Calculated properties

Calculations on palladium silicide (Pd2Si) (P63/mmc, #194) with LDA yield a N(E) within ~0.2 eV of EF of 0.444 states/eV per atom.
Calculations on HfZrN2 (P-6m2, #187) (under uniaxial strain of -2.25% in the [1-100] direction, other dimensions fixed) with PBEsol yield a N(E) within ~0.2 eV of EF of 0.260 states/eV per atom, a strain energy per atom of 10.17 meV atom⁻¹ and a uniaxial stress σ (positive in tension) of -12.55 GPa.
Calculations on TaVC2 (P4/mmm, #123) with PBE yield a N(E) within ~0.2 eV of EF of 0.493 states/eV per atom and a Fermi velocity averaged over the Fermi surface of 5.294 10⁵ m/s.
With PBEsol, we obtain for C15 ZrMo2 (Fd-3m) (-0.8% biaxial strain in the (001) plane) a N(E) within ~0.2 eV of EF of 0.544 states/eV per atom, a strain energy per atom of 1.792 meV atom⁻¹ and a mean in-plane stress (negative in compression) of -1.990 GPa.
With rSCAN, we obtain for HfNi2Si2 (I4/mmm) a N(E) within ~0.2 eV of EF of 0.494 states/eV per atom.
With PBE, we obtain for molybdenum mononitride (MoN) (P-62m, #189) (using the TaN cell parameters) a N(E) within ~0.2 eV of EF of 1.004 states/eV per atom.
Calculations on PtPdSi2 (Pmn21, #31) (-1.2% uniaxial deformation along [100]) with PBE yield a N(E) within ~0.2 eV of EF of 0.249 states/eV per atom, a strain energy per atom of 0.880 meV atom⁻¹ and a uniaxial stress σ (positive in tension) of -1.457 GPa.
With vdW-DF-cx, we obtain for HfTa2C2Si (P-3m1) (at 10 GPa) a N(E) within ~0.2 eV of EF of 0.557 states/eV per atom.
With SCAN, we obtain for SrGeCO (P3m1) (on the lattice of SrSnCO) (remark: doubtful) a N(E) within ~0.2 eV of EF of 0.046 states/eV per atom.
With PBE+D3(BJ), we obtain for In2Sb2SeTe5 (Cm, #8) (remark: doubtful) a N(E) within ~0.2 eV of EF of 0.195 states/eV per atom.
With PBE, we obtain for YTi2Sn2Sb (P4mm, #99) (at 2 gigapascals) a N(E) within ~0.2 eV of EF of 0.918 states/eV per atom.
With PBE, we obtain for Zr2CAl MAX phase (P63/mmc) (on the lattice of Zr2CSn) a N(E) within ~0.2 eV of EF of 0.330 states/eV per atom.
With LDA, we obtain for Cr2PGe (P-6m2) a N(E) within ~0.2 eV of EF of 0.655 states/eV per atom and a Fermi velocity averaged over the Fermi surface of 2.381 10⁵ m/s.
Calculations on W4MoC5 (Cm, #8) (-2% uniaxial deformation along [010]) with PBEsol yield a N(E) within ~0.2 eV of EF of 0.158 states/eV per atom, a strain energy per atom of 9.306 meV atom⁻¹ and a uniaxial stress σ (positive in tension) of -13.73 GPa.
With PBE, we obtain for BaCoFeAs2 (I-4m2) (-2% biaxial strain in the (001) plane) a N(E) within ~0.2 eV of EF of 0.574 states/eV per atom, a strain energy per atom of 7.882 meV atom⁻¹ and a mean in-plane stress (negative in compression) of -3.064 GPa.
Calculations on a 2D slab of ReSSe (using the WSSe cell parameters) with PBEsol yield a N(E) within ~0.2 eV of EF of 1.103 states/eV per atom.